Compound  Symmetry  Method  Result
SnIrTi6  Pm-3  r²SCAN  DOS at EF 1.08 per eV per atom
RhGdO3  Pnma  r²SCAN  conduction-band effective mass 2.70 mₑ
Ba2Zn2P2O11Te  P21/c  r²SCAN  band gap pressure coefficient 33.3 meV/GPa; calculated slope of Eg versus the natural logarithm of volume -1.75 eV; calculated hydrostatic deformation potential of the lowest direct gap (dE/d ln V) -2.45 eV; bulk modulus −V(∂P/∂V) 52.5 GPa
PaBaLi2F8  I-4  r²SCAN  magnitude of the Pa spin magnetic moment with spin-orbit coupling 0.75 Bohr magnetons; total spin mag. moment incl. SO coupling 0.93 μB per formula unit
MnP2O7  P21/c  r2SCAN+U  atomic volume 11.5 Å3/atom
SrCaSn3  Cmcm  r²SCAN  (ρλ)_max (worst transport axis) 91.7 ×10⁻¹⁶ Ω m²
MoTi3N4  Pm-3m  r²SCAN  number of 3d electrons per titanium atom in filled states 2.5; occupied Ti 3d band center relative to the Fermi level -4.04 eV; number of 4d electrons per molybdenum atom in filled states 4.5; occupied Mo 4d band center relative to the Fermi level -4.25 eV; number of 2p electrons per nitrogen atom in filled states 4.2; occupied N 2p band center relative to the Fermi level -5.87 eV
CuPdLa2Ge2  P-6m2  r²SCAN  abs. cross section per particle volume (small sphere in water, 400–700 nm) 20 μm²/μm³; abs. cross section per particle volume (small sphere in water, 700–1350 nm) 6.0 μm²/μm³
Ga8Mg3  C2/m  r²SCAN  L* value 93; CIE a* 0.00; b* 0.00; chroma (C*ab) 0.00
BaZnSe2O6  P21/c  r2SCAN with spin–orbit coupling  SOC-induced valence-band spin splitting 0.00 meV; valence-band spin-splitting coefficient α 0.00 eV Å; CB spin splitting 0.00 meV; conduction-band spin-splitting coefficient α 0.00 eV Å
C16H17N3O2  P-1  r2SCAN+rVV10 shifted to the HSE06 gap  direct absorption onset at α = 1 μm⁻¹ 5.00 eV; calculated absorption onset energy minus bandgap 0.11 eV; direct absorption onset at α = 10 μm⁻¹ 5.09 eV; direct contribution to the absorption coefficient at 589 nm 0.00 per μm; maximum theoretical PV efficiency for a 0.5-micrometer-thick absorber (direct absorption only) 0.0 %
C4H11GaN2S2  P21/c  r2SCAN+rVV10  calculated direct gap Eg^dir 4.17 eV
Sn7La3  Cmmm  r²SCAN  distance between nearest tin atoms 2.99 Å; minimum lanthanum–tin bond distance d_min 3.28 Å
Y6P3SeS2  C2/m  r²SCAN  elastic stiffness C11 200 GPa; elastic stiffness C12 31.2 GPa; elastic stiffness C13 35.5 GPa; elastic stiffness C22 170 GPa; elastic stiffness C23 73.3 GPa; elastic stiffness C33 161 GPa
Nb2TaZr  Fm-3m  r²SCAN  abs. cross section per particle volume (small sphere in water, 400–700 nm) 18 μm²/μm³; abs. cross section per particle volume (small sphere in water, 700–1350 nm) 2.8 μm²/μm³
InAg5Y6  Cmmm  r²SCAN  number of 5p electrons per indium atom in filled states 2.8; occupied In 5p band center relative to the Fermi level -1.91 eV
BiSn4In5  P4/mmm  r²SCAN  imaginary dielectric function ε2 (interband only) at 3 eV 7.8; imaginary dielectric function ε2 (interband only) at 5 eV 1.4
Co2ZrIn  Fm-3m  r²SCAN  atomic volume 15.6 Å3/atom
Nb2VCo9  P4/mmm  r²SCAN  elastic stiffness C11 309 GPa; elastic stiffness C12 181 GPa; elastic stiffness C13 196 GPa; elastic stiffness C33 301 GPa; elastic stiffness C44 167 GPa; elastic stiffness C66 165 GPa
In2Ag2TeS3  C2  r2SCAN+rVV10 shifted to the HSE06 gap  calculated absorption onset energy minus bandgap 0.11 eV; direct absorption onset at α = 10 μm⁻¹ 2.65 eV; direct contribution to the absorption coefficient at 589 nm 6.2 per μm; maximum theoretical PV efficiency for a 0.5-micrometer-thick absorber (direct absorption only) 30.3 %
Au2Ni6NS  R-3m  r²SCAN  imaginary dielectric function ε2 (interband only) at 3 eV 12; imaginary dielectric function ε2 (interband only) at 5 eV 9.0
C11H14Cl2N2Sn  P-1  r2SCAN+rVV10  electron density-of-states effective mass 2.3 mₑ; electron effective density of states (Nc) at 300 K 8.9e+19 cm⁻³; ΔE to next CB 0.20 eV; valence-band hole effective mass 6.2 mₑ; mdh* 6.8 mₑ; effective DOS Nv (T = 300 K) 4.4e+20 cm⁻³
In4IrNiBa2  Amm2  r²SCAN  PDOS(EF) of barium 5d orbitals per eV per atom of Ba 0.40; PDOS(EF) of nickel 3d orbitals per eV per atom of Ni 0.45; PDOS(EF) of iridium 5d orbitals per eV per atom of Ir 0.59; PDOS(EF) of indium 5s orbitals per eV per atom of In 0.053; PDOS(EF) of indium 5p orbitals per eV per atom of In 0.44
Mg2Rh5GaP2  P4/mbm  r²SCAN  enthalpy of formation -0.76 eV/atom